r2SCAN+U+rVV10 shifted to the HSE06 gap gives Li2MnSnCl8 (space group P2/m, monoclinic) a refractive index at long wavelengths of 1.84, an electronic permittivity of 3.37, a refractive index at 589 nm of 1.88, a birefringence at long wavelengths of 0.037, a birefringence at 589 nm of 0.040 and an onset of direct absorption at 1 per μm of 3.56 eV. r2SCAN shifted to the HSE06 gap+SOC predicts that Sr4Bi3F17 (space group P1, triclinic) has a refractive index at long wavelengths of 1.69, an electronic permittivity of 2.86, a refractive index at 589 nm of 1.72, a birefringence at long wavelengths of 0.004, a birefringence at 589 nm of 0.005 and a Abbe number of 40. r2SCAN+rVV10 shifted to the HSE06 gap gives C16H17NO6 (space group P-1) a refractive index at long wavelengths of 1.70, an electronic permittivity of 2.88, a refractive index at 589 nm of 1.74, a birefringence at long wavelengths of 0.190, a birefringence at 589 nm of 0.218 and a Abbe number of 22. r2SCAN+rVV10 shifted to the HSE06 gap gives Rb3PrTm2Te6 (space group C2/m, monoclinic) a refractive index at long wavelengths of 2.47, an electronic permittivity of 6.09, a refractive index at 589 nm of 2.76, a birefringence at long wavelengths of 0.157, a birefringence at 589 nm of 0.284 and an onset of direct absorption at 1 per μm of 2.82 eV. r2SCAN+rVV10 shifted to the HSE06 gap gives C10H10O2S2 (space group P21, monoclinic) a refractive index at long wavelengths of 1.84, an electronic permittivity of 3.40, a refractive index at 589 nm of 1.90, a birefringence at long wavelengths of 0.139, a birefringence at 589 nm of 0.153 and a Abbe number of 19. r2SCAN+rVV10 shifted to the HSE06 gap gives C26H26S2 (space group P-1, triclinic) a refractive index at long wavelengths of 1.92, an electronic permittivity of 3.69, a refractive index at 589 nm of 2.03, a birefringence at long wavelengths of 0.579, a birefringence at 589 nm of 0.748 and a Abbe number of 8.9. r2SCAN+rVV10 shifted to the HSE06 gap predicts that C14H10N6O4Zn (space group Cc) has a refractive index at long wavelengths of 1.75, an electronic permittivity of 3.06, a refractive index at 589 nm of 1.80, a birefringence at long wavelengths of 0.157, a birefringence at 589 nm of 0.174 and a Abbe number of 21. r2SCAN shifted to the HSE06 gap+SOC gives AgSbSeS (space group R3m) a refractive index at long wavelengths of 3.13, an electronic permittivity of 9.82, a refractive index at 589 nm of 3.92, a birefringence at long wavelengths of 0.458, a birefringence at 589 nm of 0.623 and an onset of direct absorption at 1 per μm of 1.73 eV. r2SCAN+rVV10 shifted to the HSE06 gap gives Bi3InSe6 (space group R3m, rhombohedral) a refractive index at long wavelengths of 3.84, an electronic permittivity of 14.8, a refractive index at 589 nm of 5.13, a birefringence at long wavelengths of 0.092, a birefringence at 589 nm of 1.064 and an onset of direct absorption at 1 per μm of 1.47 eV. r2SCAN shifted to the HSE06 gap gives Cs3Ca2H7 (space group I4/mmm, tetragonal) a refractive index at long wavelengths of 1.73, an electronic permittivity of 2.99, a refractive index at 589 nm of 1.78, a birefringence at long wavelengths of 0.001, a birefringence at 589 nm of 0.002 and a Abbe number of 22. r2SCAN+rVV10 shifted to the HSE06 gap predicts that C20H15Br2NO (space group P-1, triclinic) has a refractive index at long wavelengths of 1.89, an electronic permittivity of 3.56, a refractive index at 589 nm of 1.99, a birefringence at long wavelengths of 0.293, a birefringence at 589 nm of 0.404 and a Abbe number of 8.8. r2SCAN shifted to the HSE06 gap predicts that BiZn2O2(PO4) (space group Pnma) has a refractive index at long wavelengths of 1.91, an electronic permittivity of 3.65, a refractive index at 589 nm of 1.95, a birefringence at long wavelengths of 0.064, a birefringence at 589 nm of 0.073 and a Abbe number of 39. r2SCAN+U shifted to the HSE06 gap gives BaMn(PO4)2 (space group P-3, trigonal) a refractive index at long wavelengths of 1.91, an electronic permittivity of 3.66, a refractive index at 589 nm of 1.99, a birefringence at long wavelengths of 0.021, a birefringence at 589 nm of 0.025 and a Abbe number of 15. r2SCAN shifted to the HSE06 gap predicts that PrBiCu2O2S2 (space group P4mm, tetragonal) has a refractive index at long wavelengths of 2.78, an electronic permittivity of 7.74, a refractive index at 589 nm of 3.02, a birefringence at long wavelengths of 0.082, a birefringence at 589 nm of 0.130 and an onset of direct absorption at 1 per μm of 1.59 eV. r2SCAN+rVV10 shifted to the HSE06 gap gives Na2PrErSe4 (space group P2/m, monoclinic) a refractive index at long wavelengths of 2.39, an electronic permittivity of 5.71, a refractive index at 589 nm of 2.56, a birefringence at long wavelengths of 0.144, a birefringence at 589 nm of 0.198 and an onset of direct absorption at 1 per μm of 3.21 eV. r2SCAN+rVV10 shifted to the HSE06 gap gives Cs2S (space group Pnma) a refractive index at long wavelengths of 1.98, an electronic permittivity of 3.91, a refractive index at 589 nm of 2.07, a birefringence at long wavelengths of 0.032, a birefringence at 589 nm of 0.045 and a Abbe number of 14. r2SCAN+rVV10 shifted to the HSE06 gap predicts that KLiBe2Cl6 (space group R-3, rhombohedral) has a refractive index at long wavelengths of 1.60, an electronic permittivity of 2.57, a refractive index at 589 nm of 1.62, a birefringence at long wavelengths of 0.063, a birefringence at 589 nm of 0.066 and a Abbe number of 53. r2SCAN+U shifted to the HSE06 gap gives Ba8CoTi3Si8O32 (space group P4, tetragonal) a refractive index at long wavelengths of 1.77, an electronic permittivity of 3.15, a refractive index at 589 nm of 1.81, a birefringence at long wavelengths of 0.060, a birefringence at 589 nm of 0.063 and a Abbe number of 28. r2SCAN+U+rVV10 shifted to the HSE06 gap predicts that LiWBr6 (space group C2/m, monoclinic) has a refractive index at long wavelengths of 2.44, an electronic permittivity of 5.93, a refractive index at 589 nm of 2.56, a birefringence at long wavelengths of 0.275, a birefringence at 589 nm of 0.105 and an onset of direct absorption at 1 per μm of 1.40 eV. r2SCAN shifted to the HSE06 gap predicts that AcBiCd2O6 (space group R3) has a refractive index at long wavelengths of 2.12, an electronic permittivity of 4.48, a refractive index at 589 nm of 2.22, a birefringence at long wavelengths of 0.050, a birefringence at 589 nm of 0.058 and an onset of direct absorption at 1 per μm of 2.93 eV. r2SCAN+rVV10 shifted to the HSE06 gap gives C16H20O3S (space group Cc) a refractive index at long wavelengths of 1.76, an electronic permittivity of 3.10, a refractive index at 589 nm of 1.82, a birefringence at long wavelengths of 0.273, a birefringence at 589 nm of 0.335 and a Abbe number of 16. r2SCAN+rVV10 shifted to the HSE06 gap predicts that Fr2CdS2 (space group Ibam) has a refractive index at long wavelengths of 2.06, an electronic permittivity of 4.23, a refractive index at 589 nm of 2.15, a birefringence at long wavelengths of 0.068, a birefringence at 589 nm of 0.077 and a Abbe number of 14. r2SCAN+U+rVV10 shifted to the HSE06 gap predicts that Li2MoBr6 (space group R-3, rhombohedral) has a refractive index at long wavelengths of 2.27, an electronic permittivity of 5.14, a refractive index at 589 nm of 1.99, a birefringence at long wavelengths of 0.040, a birefringence at 589 nm of 0.124 and an onset of direct absorption at 1 per μm of 1.29 eV. r2SCAN+rVV10 shifted to the HSE06 gap predicts that OsBr2F2 (space group Cmmm, orthorhombic) has a refractive index at long wavelengths of 2.23, an electronic permittivity of 4.96, a refractive index at 589 nm of 2.39, a birefringence at long wavelengths of 0.523, a birefringence at 589 nm of 0.642 and an onset of direct absorption at 1 per μm of 2.50 eV.